CrInNa2Se4 (P2/m); r2SCAN; calculated band-gap energy: 1.29 eV
Cu2Rb6O5 (Cm); HSE06; calculated band-gap energy: 2.75 eV
EuNaRb2F6 (I4/m); HSE06; calculated band-gap energy: 5.21 eV
Mn5Si4O14 (P-1); HSE06; calculated band-gap energy: 2.24 eV
YbTlCs2F6 (Fm-3m); r2SCAN; calculated band-gap energy: 0.98 eV
MnMg5Cl12 (C2/m); r2SCAN+U+rVV10; calculated band-gap energy: 4.69 eV
Sr2V2O7 (P-1); HSE06; calculated band-gap energy: 4.52 eV
C11H10Cl2N2O4 (P-1); HSE06; calculated band-gap energy: 3.24 eV
Bi2InMg (P4/mmm); r2SCAN+rVV10; calculated band-gap energy: 0.00 eV
Sn3SbSe2 (Pnma); r2SCAN+rVV10; calculated band-gap energy: 0.00 eV
ZnPdMgSc (F-43m); r2SCAN; calculated band-gap energy: 0.00 eV
Cu3LiRb2F12 (R-3m); HSE06; calculated band-gap energy: 2.99 eV
Pu3TlK4Se8 (R-3m); r2SCAN+rVV10; calculated band-gap energy: 0.00 eV
CaAgAs (P21/m); HSE06; calculated band-gap energy: 0.10 eV
NpBa2O2N2 (I4/mmm); HSE06; calculated band-gap energy: 1.54 eV
PmO3H3 (P6_3/m); HSE06 (remark: 4f levels left out); calculated band-gap energy: 5.43 eV
Ce2O2CN2 (P6_3/mmc); HSE06; calculated band-gap energy: 3.21 eV
Mn2Co4Zn2C (I4/mmm); r2SCAN; calculated band-gap energy: 0.00 eV
Co2(OH)3Cl (dicobalt chloride trihydroxide) (C2/m); HSE06; calculated band-gap energy: 4.31 eV
AmHF10B2 (P2_1/m); HSE06; calculated band-gap energy: 3.50 eV
Ca2CeS4 (Pbam); HSE06; calculated band-gap energy: 2.21 eV
AuLaSrTe3 (Cmcm); r2SCAN+rVV10; calculated band-gap energy: 1.15 eV
Cs2GeP4O13 (P-1); HSE06; calculated band-gap energy: 6.53 eV
Rh3In (P63/mmc); HSE06; calculated band-gap energy: 0.00 eV